Simulation summary

We ran r2SCAN0 on CrPO4 (chromium phosphate) (space group #63) (at 15 GPa) and found that its net spin moment is 0.50 μB/atom. When Ni9GdMg2 (space group #166) is calculated with MACE-MPA-0 (machine-learned potential), the average volume per atom is 13.4 Å³ per atom.